reaction Ir(MeCp)(cod)* → Ir(MeCp)* + cod* on Ir(111) precovered with 7.4 O per nm², 1.61 nm² cell, cod: 1,5-cyclooctadiene / rev-vdW-DF2 (remark: this method missed its lab check on clean surfaces' barriers; DFT didn't follow the whole path) / apparent activation energy relative to the gas-phase reactant 0.59 eV
reaction Rh(acac)(cod)* → Rh(acac)* + cod* on Rh(111) precovered with 5.1 H per nm², 1.57 nm² cell, acac: acetylacetonate, cod: 1,5-cyclooctadiene / r²SCAN+rVV10//rev-vdW-DF2 (remark: the same calculation in rev-vdW-DF2 missed its lab check on clean surfaces' barriers; any barrier to entering the layer is left out; only an estimate, as no saddle converged; the slab's lower magnetic state isn't used) / apparent activation energy relative to the gas-phase reactant -1.08 eV